Computed values

SevenNet-0 (machine-learned potential) predicts that Au3In4 (C2/m) has a bulk modulus B of 55 GPa.
PBEsol predicts that Pb4SnS3Se2 (I4/mmm) (remark: without LO-TO splitting) has a top zone-centre optical mode of 219 1/cm.
r2SCAN predicts that orthorhombic La2YBiTe2 (Imm2) (under uniaxial strain of -2.4% in the [001] direction) has a DOS near E_F (about ±0.2 eV) of 0.542 states/eV per atom, an energy relative to the unstrained structure of 3.372 meV atom⁻¹ and a σ (uniaxial, tension positive) of -1.324 GPa.
PBEsol+SOC predicts that cubic VCo2Ge (Fm-3m) has a total magnetic moment per atom of 0.69 μB per atom.
r2SCAN predicts that RhCo3Ni (Imm2) has a total magnetic moment per atom of 0.00 μB per atom.
WC gives cubic Ba6ZrO8 (Fm-3m) a computed direct band gap of 2.643 eV.
MACE-MPA-0 (machine-learned potential) predicts that cubic ZrRuMnAl (F-43m) has a ΔE_f of -0.45 eV/atom.
MACE-MPA-0 (machine-learned potential) predicts that orthorhombic CrTe2 (Pnnm) (-1% (001) biaxial strain) (remark: not the ground state) has a volume per atom of 25.5 Å³/atom.